compound; case; functional; remark; intrinsic coercive field from the path's steepest slope (forward) [MV/cm]; intrinsic coercive field from the path's steepest slope (backward) [MV/cm]
polar orthorhombic (Pca21) HfO2 with La on 6.25% of the cation sites and H on 3.12% of the anion sites; stress-free, one quasi-random Hf30La2O62H2 cell, uniform polarization reversal with oxygen crossing the cation planes, through Pbcm; r2SCAN; "the same calculation in r2SCAN+rVV10 missed its lab check; real films switch at far lower fields"; 18.2; 18.2
Zn-doped polar orthorhombic Hf0.5Zr0.5O2 (Pca2₁) with Zn on 3.12% of cation sites and charge-compensating vacancies on 1.56% of O sites; (001) film, 0% biaxial strain, Zr16Hf15ZnO63 SQS cell, homogeneous polarization switching with polar and spacer layers interchanged; r²SCAN+rVV10; "this method missed its lab check; real films switch at far lower fields"; 11.6; 9.6
Er-doped polar orthorhombic Hf0.5Zr0.5O2 (Pca2₁) with Er on 6.25% of cation sites and charge-compensating vacancies on 1.56% of O sites; (001)-oriented film at -2% epitaxial strain, biaxial, one Hf15Zr15Er2O63 special quasirandom structure, uniform switching through the t-phase; LDA; "the same calculation in r2SCAN+rVV10 missed its lab check; real films switch at far lower fields"; 8.8; 7.9
wurtzite Al0.67Sc0.33N co-doped with Zn on 8.33% of cation sites and O on 8.33% of anion sites; zero external stress, single Al28Sc16Zn4N44O4 SQS cell, concerted ferroelectric switching via layered hexagonal geometry; r2SCAN; "the same calculation in r2SCAN+rVV10 missed its lab check; real films switch at far lower fields"; 13.2; 12.3
polar o-HfO2 with 12.5% of the cations replaced by Ti; (001)-oriented film at -2% epitaxial strain, biaxial, one Hf28Ti4O64 special quasirandom structure, uniform switching through the t-phase; r2SCAN; "the same calculation in r2SCAN+rVV10 missed its lab check; the tetragonal structure is distorted; real films switch at far lower fields"; 14.4; 24.8
Ba-doped polar orthorhombic Hf0.5Zr0.5O2 (Pca2₁) with Ba on 3.12% of cation sites and charge-compensating vacancies on 1.56% of O sites; ε = -3% (biaxial), (111) film, Zr16Hf15BaO63 SQS supercell, uniform P reversal, oxygen moving across the cation planes via a Pbcm structure; PBEsol; "the same calculation in r2SCAN+rVV10 missed its lab check; real films switch at far lower fields"; 15.6; 18.0
Zn-doped polar orthorhombic ZrO2 (Pca2₁) with Zn on 3.12% of cation sites and charge-compensating vacancies on 1.56% of O sites; (111)-oriented film at 0% epitaxial strain, biaxial, one Zr31ZnO63 special quasirandom structure, uniform switching through the t-phase; r²SCAN+rVV10; "this method missed its lab check; real films switch at far lower fields"; 8.5; 6.8
Zn-Ti co-doped wurtzite Al0.75Sc0.25N with 8.33% Zn and 8.33% Ti on the cation sites; zero external stress, single Al28Sc12Ti4Zn4N48 SQS cell, concerted ferroelectric switching via layered hexagonal geometry; r²SCAN+rVV10; "this method missed its lab check; real films switch at far lower fields"; 11.8; 10.9
Gd-doped polar orthorhombic HfO2 (Pca2₁) with Gd on 6.25% of cation sites and charge-compensating vacancies on 1.56% of O sites; (001) film, 0% biaxial strain, Hf30Gd2O63 SQS cell, homogeneous polarization switching with polar and spacer layers interchanged; PBEsol; "the same calculation in r2SCAN+rVV10 missed its lab check; real films switch at far lower fields"; 16.8; 17.7
Y-doped polar orthorhombic HfO2 (Pca2₁) with Y on 12.5% of cation sites and charge-compensating vacancies on 3.12% of O sites; ε = 0% (biaxial), (111) film, Hf28Y4O62 SQS supercell, uniform P reversal, oxygen moving across the cation planes via a Pbcm structure; r²SCAN+rVV10; "this method missed its lab check; real films switch at far lower fields"; 23.6; 29.6
polar o-ZrO2 with 6.25% of the cations replaced by Ce; (111) film, +1% biaxial strain, Zr30Ce2O64 SQS cell, homogeneous polarization switching with polar and spacer layers interchanged; PBEsol; "the same calculation in r2SCAN+rVV10 missed its lab check; real films switch at far lower fields"; 7.9; 7.8